- Sr2TiAlO6 (Fm-3m), neutral Sr vacancy, 40-atom cell: MS1 density of states N(E) averaged over approximately E_F ± 0.4 eV 0.602 states/eV per atom